According to r2SCAN meta-GGA, a gallium-on-cadmium substitution (Ga_Cd) in cubic spinel CdCr2O4 (1/4 substitution) has a substitution energy E_sub of 0.1 eV.
According to DFT (PBEsol), In substituting for Sn (site 3 of 5) in Sn5Ge4Si (Cm) (1 in 15) has a substitution energy E_sub of 0.2 eV.
At the PET-OMAD-S (machine-learned potential) level, a cadmium-on-zinc substitution (Cd_Zn) (next to 2 S and 2 Se) in orthorhombic Zn3S2Se (Imm2) (1/15 substitution) shows a substitution energy E_sub of 0.5 eV.
At the LAK level, a bromine-on-selenium substitution (Br_Se) (site 2 of 2) in trigonal ordered PtTe0.25S0.75Se (P3m1) (1/12 substitution) (remark: doubtful: it includes the strain energy of another functional's geometry) shows a substitution energy E_sub of -0.1 eV.
At the r2SCAN meta-GGA level, Zn substituting for Al in AlNbO4 (Pbcn) (1 in 8) shows a substitution energy E_sub of 6.4 eV.
According to r2SCAN meta-GGA, Nb substituting for Ti in Ba2SnTiO6 (Fm-3m) (1 in 4) has a substitution energy E_sub of 2.1 eV.
According to PBE+D3(BJ), Cl substituting for S (site 1 of 3) in Bi4S3Te3 (Cm) (1 in 9) has a substitution energy E_sub of -0.1 eV.
According to DFT (PBE), Li substituting for Ni (site 1 of 3) in FeNi5O6 (C2/m) (1 in 10) (remark: not the ground state; doubtful) has a substitution energy E_sub of -3.5 eV.
According to PET-MAD-S 1.6 (machine-learned potential), As substituting for Si (3-fold site) in SiSn (Ama2) (1 in 16) has a substitution energy E_sub of -0.6 eV.
According to DFT (PBE), a tungsten-on-titanium substitution (W_Ti) (11-fold site) in rhombohedral Ti2Pd3Si2 (R3m) (1/8 substitution) (remark: doubtful: it includes the strain energy of another functional's geometry) has a substitution energy E_sub of 2.9 eV.
According to DFT (PBEsol), a lead-on-indium substitution (Pb_In) (site 1 of 4) in triclinic ordered InP0.75As0.25 (P1) (1/16 substitution) (remark: doubtful) has a substitution energy E_sub of 1.3 eV.
At the PET-OMat-S (machine-learned potential) level, a niobium-on-tantalum substitution (Nb_Ta) in hexagonal TaMoN2 (P-6m2) (1/9 substitution) shows a substitution energy E_sub of 0.0 eV.